Computed values

crystal	space group	system	theory	remark	isotropic component of the aluminum-27 hyperfine interaction [MHz]	²⁷Al anisotropic hyperfine constant b (A∥ = a + 2b) [MHz]
wurtzite AlN	-	N vacancy neighboring a substitutional Y impurity at the Al site, charge +2, spin 1/2, about Cs symmetry, nucleus: Al with 4 N at 1.88 to 1.94 Å, 2.95 Å from the atom with the most spin, mean of 2 alike	DD-PBE0 on HSE06 geometries	rough, as it's sensitive to the k-mesh; the isotropic part lacks core polarization	12.4	0.60
α-Al2O3	R-3c	Zr on Al's site next to interstitial H, charge -1, spin 1/2, about C1 symmetry, nucleus: Al with 6 O at 1.85 to 2.01 Å, 3.44 Å from the atom with the most spin	HSE06	the isotropic part lacks core polarization	16.1	0.90